Simulation summary

Mg3Sc (Imm2) by MACE-MPA-0 (machine-learned potential) => cell volume per atom 23 A^3/atom